Simulation summary

Crystal  System  Method  Remark  log10 diffusion coefficient (cm²/s) of the defect with charge +1 at T = 100 °C  log10 diffusion coefficient (cm²/s) of the defect with charge +1 at T = 200 °C  log10 diffusion coefficient (cm²/s) of the defect with charge +1 at T = 300 °C  log10 diffusion coefficient (cm²/s) of the defect with charge +1 at T = 400 °C
H interstitial in amorphous InGaZnO4  168-atom supercell, sample 1  HISS + transition-state theory with r2SCAN prefactors  a learned potential made the glass; the activation energy is too high, to judge by measurements; the highest saddle's energy is only estimated  -21.2  -16.7  -13.7  -11.7